SbTeCl (P3m1), Te_Cl⁰, 27-atom supercell, elemental reference states by LDA (remark: doubtful: it includes the strain energy of another functional's geometry) → formation energy 1.7 eV
Sc2Rh4ZnGa (P4/mmm), Rh_Sc⁰ (site 1 of 2), supercell of 32 atoms by r2SCAN → mean outward shift of the defect site's first shell of neighbours -0.042 Å, largest shift of a host atom 0.042 Å
ScAgGa (P63/mmc), Ta_Sc, substitution level 1/12 by HSE06 → density of states within about 0.4 eV of the Fermi level 0.356 states/eV per atom
Mn2O3 (Ia-3), neutral H interstitial, 40-atom cell, O-rich by HSE06 (remark: doubtful: it includes the strain energy of another functional's geometry) → formation energy 1.8 eV
In2AlNP2 (Imm2), (100) surface, 9.4 Å film by HSE06 → electron affinity 4.0 eV
KHg2AlS4 (001) (I222), t_film = 12.7 Å by r2SCAN → surface energy 0.2 J/m²
hcp Fe (P63/mmc), Nb substituting for Fe, 1 in 36 by PBEsol (remark: doubtful: it relaxed to a cell whose proportions differ from the given one's by over 8%) → density of states within about 0.4 eV of the Fermi level 1.263 states/eV per atom, spin polarisation near the Fermi level -0.74 %, net spin moment of the cell 0.287 μB, largest spin moment on one atom 0.920 μB
Cr4ZnC2P (P-6m2), Cd_Zn, substitution level 1/4 by PBEsol → density of states within about 0.4 eV of the Fermi level 0.885 states/eV per atom, spin polarisation near the Fermi level 0.30 %, net spin moment of the cell 0.155 μB, largest spin moment on one atom 0.240 μB
W3MoS2Se4Te2 (P3m1), Br_Se (site 3 of 4), substitution level 1/12 by r²SCAN+D3(BJ) (remark: doubtful) → calculated widest gap near the Fermi level 0.217 eV
TiW2Mn (P4/nmm), (100) surface, 6.5 Å film by r2SCAN (remark: doubtful: a missing or small moment may come from starting with too little spin, or none) → surface energy 3.2 J/m²
Mg5YAg6 (001) (P2/m), t_film = 21.3 Å by PBEsol → surface energy 1.0 J/m²
1T-silicon ditelluride (P-3m1), Ag_Si, substitution level 1/9 by HSE06+D3(BJ) (remark: doubtful: it includes the strain energy of another functional's geometry) → substitution energy 0.4 eV
Cd2HgZn3S6 (Pm), Hg_Cd⁰ (site 2 of 2), supercell of 24 atoms by r2SCAN → calculated widest gap near the Fermi level 1.235 eV, calculated gap between filled and empty levels 1.235 eV
ordered TiIn0.8Al0.2 (101) (P4/mmm), t_film = 8.7 Å by PBEsol → work function 3.8 eV
ZrNiGe (Pnma) by LDA (remark: doubtful: it includes the strain energy of another functional's geometry) → formation energy -0.9 eV per atom
Cr8Ru5, (10-11) film, about 8 Å thick, with Ta for the outermost Cr by HISS → work function 4.1 eV